Calculated properties

- a-SiO2 (4.1 OH/nm²), band of the O-H stretch of hydrogen-bonded OH bonded to Si (one mode per cell) at the reacting site after the step O-H* + SiPh(OMe)3 → O-SiPh(OMe)2* + MeOH, 1.5 nm² supercell: rev-vdW-DF2 (remark: such values missed their lab check in r2SCAN+rVV10; one small patch, and a learned potential made the glass; the product may have lower forms) harm. freq. 3327 cm^-1